compound & system & method & remark & Bader effective charge of hafnium in the ground state [e] & Bader charge on core-ionised Hf, counting the hole's positive charge [e] \\
\hline
monoclinic HfO2 (-111) surface after fluorination (18.3 × 10¹⁴ F atoms/cm²) & surface Hf atom (bonded to 3 O and 4 F, and to F of the adsorbate; 2.2 Å below the adsorbate-free surface's top heavy atom) beside intact adsorbed WF6, adsorption density 0.76 nm⁻² & r2SCAN on r2SCAN+rVV10 geometries & the surface is metastable, as it has a lower form; a bond of the surface opens & 2.72 & 2.92 \\